Computed values

With r2SCAN, we obtain for SrNi4Au8 in I4/mmm a formation energy of -0.15 eV per atom.
Calculations on monoclinic CuO<sub>9</sub>Sb<sub>2</sub>Sr<sub>3</sub> in C2/m with r2SCAN (remark: elastically unstable) yield an elastic stiffness constant C<sub>44</sub> of 1.8 GPa, an elastic stiffness constant C<sub>55</sub> of 71.8 GPa, an elastic stiffness constant C<sub>66</sub> of 30.5 GPa, an elastic stiffness constant C<sub>15</sub> of 18.8 GPa, an elastic stiffness constant C<sub>25</sub> of 3.2 GPa and an elastic stiffness constant C<sub>35</sub> of 13.6 GPa.
With r2SCAN, we obtain for cubic CoMnNbRu in F-43m a partial DOS of Nb 4d states at E<sub>F</sub> per eV and Nb atom of 0.36, a partial DOS of Mn 3d states at E<sub>F</sub> per eV and Mn atom of 0.11, a partial DOS of Co 3d states at E<sub>F</sub> per eV and Co atom of 0.15 and a partial DOS of Ru 4d states at E<sub>F</sub> per eV and Ru atom of 0.18.
Calculations on tetragonal Hg<sub>2</sub>In<sub>2</sub>Sr in I4/mmm with r2SCAN yield an imaginary dielectric function ε<sub>2</sub> (interband only) at 3 eV of 13 and an imaginary dielectric function ε<sub>2</sub> (interband only) at 5 eV of 3.1.